Task: estimate the r²SCAN+rVV10 with HSE06 band edges result for I4/mcm Nb5Si3(110) on Cmce FeSi2(201) (remark: this method failed a lab check: a barrier's change between two metals on one substrate).
Answer: φBn 1.22 eV and φBp 0.41 eV

Q: What does r²SCAN+rVV10 with HSE06 band edges give for P-6m2 MoP(0001)/P43212 SiO2(100) (remark: this method failed a lab check: a barrier's change between two metals on one substrate)?
A: The φBn is 3.10 eV and the φBp is 4.49 eV.

Q: What does r²SCAN with HSE06 band edges give for VSi2/H-terminated diamond(111) (remark: this method failed its lab check)?
A: The φBn is 4.78 eV and the φBp is 0.52 eV.

Q: What does r²SCAN+rVV10 with HSE06 band edges give for MgF2(100) with a TiAl(101) overlayer?
A: The φBn is 2.22 eV.

Task: estimate the r²SCAN+rVV10 with HSE06 band edges result for I4/mcm Ta2B(101)/P-4m2 Ga2AsP(100) [zincblende (110)] (remark: this method failed a lab check: a barrier's change between two metals on one substrate).
Answer: φBn 0.85 eV and φBp 0.91 eV

Task: estimate the r²SCAN with HSE06 band edges result for Ir2Si/Ga2AsP(110) (remark: this method failed its lab check).
Answer: φBn 0.76 eV and φBp 1.05 eV

Q: What does r²SCAN with HSE06 band edges give for Hf3Si2/InAlAs2(110) (remark: this method failed a lab check: a barrier's change between two contacts on one III–V crystal; this method failed a lab check: a barrier's change between two nitrides or other such compounds on Si or Ge)?
A: The φBn is 0.78 eV and the φBp is 0.58 eV.

Task: estimate the r²SCAN with HSE06 band edges result for CuZn/6H-SiC(000-1) (remark: this method failed its lab check).
Answer: φBn 2.58 eV and φBp 0.33 eV

Task: estimate the r²SCAN with HSE06 band edges result for ErGa2/Ga2AsSb(110) (remark: this method failed its lab check; 4f levels left out).
Answer: φBn 0.07 eV and φBp 0.34 eV

Q: What does r²SCAN with HSE06 band edges give for Cu2As/c-BN(001) (remark: this method failed its lab check)?
A: The φBn is 3.26 eV and the φBp is 2.52 eV.

Q: What does r²SCAN with hybrid band edges give for an In0.6Y0.4O1.5/GaN gate stack (remark: a learned potential made the glass; this method failed a lab check: barrier for electrons)?
A: The electron barrier height is -0.957 eV.

Q: What does r²SCAN+rVV10 with HSE06 band edges give for Fm-3m NbC(100) on P-1 HfZrO4(001) [baddeleyite (001)] (remark: this method failed a lab check: a barrier's change between two metals on one substrate)?
A: The φBn is 1.26 eV and the φBp is 4.11 eV.

Task: estimate the r²SCAN with HSE06 band edges result for TaCr2 on Ge(001) (remark: this method failed its lab check).
Answer: φBn 0.52 eV and φBp 0.13 eV

Task: estimate the r²SCAN+rVV10 with HSE06 band edges result for Pm-3n Nb3Sn(100)/Fm-3m KF(100) (remark: this method failed a lab check: a barrier's change between two metals on one substrate).
Answer: φBn 1.94 eV and φBp 6.46 eV

Task: estimate the r²SCAN with HSE06 band edges result for Mo2C on InGaP2(110) (remark: this method failed a lab check: a barrier's change between two contacts on one III–V crystal; this method failed a lab check: a barrier's change between two nitrides or other such compounds on Si or Ge).
Answer: φBn 0.59 eV and φBp 1.14 eV

Task: estimate the r²SCAN with HSE06 band edges result for Ca5Si3/Si(001), with segregated Pd (remark: this method failed its lab check).
Answer: φBn 0.73 eV and φBp 0.39 eV

Task: estimate the r²SCAN with hybrid band edges result for a LaYO3/InGaAs2 gate stack (remark: a learned potential made the glass; this method failed its lab check).
Answer: electron barrier height 2.634 eV and hole barrier height 2.231 eV

Q: What does r²SCAN with HSE06 band edges give for TiPt3/3C-SiC(001) (remark: this method failed its lab check)?
A: The φBn is 0.87 eV and the φBp is 1.35 eV.

Q: What does r²SCAN+rVV10 with HSE06 band edges give for Pm-3m NbRh3(100) on I-4 Cu2ZnSnS4(100) (remark: this method failed a lab check: a barrier's change between two metals on one substrate)?
A: The φBn is 0.56 eV and the φBp is 0.77 eV.

Q: What does r²SCAN with HSE06 band edges give for AuSb2/SiGe(110) (remark: this method failed its lab check)?
A: The φBn is 0.84 eV and the φBp is 0.19 eV.

Task: estimate the r²SCAN+rVV10 with HSE06 band edges result for P42/mnm IrO2(100) on Ia-3 Gd2O3(110) (remark: this method failed a lab check: a barrier's change between two metals on one substrate; 4f levels left out).
Answer: φBn 3.24 eV and φBp 2.15 eV

Q: What does r²SCAN+rVV10 with HSE06 band edges give for Y(0001)/1L-WSe2 (remark: this method failed a lab check: a barrier's change between two contacts, against spectra)?
A: The φBn is 0.847 eV and the φBp is 0.903 eV.

Q: What does r²SCAN+rVV10 with HSE06 band edges give for BaO-ended BaZrO3(001) with a Cu(001) overlayer?
A: The φBn is 1.40 eV.

Q: What does r²SCAN+rVV10 with HSE06 band edges give for monolayer HfS2 on Ca2N (remark: this method failed a lab check: a barrier's change between two contacts, against spectra)?
A: The φBn is 0.171 eV and the φBp is 1.882 eV.